| compound | space group | method | density of states N(E) averaged over approximately EF ± 0.2 eV [states/eV per atom] |
|---|---|---|---|
| MoTaS2Se2 | P3m1 | LDA | 0.427 |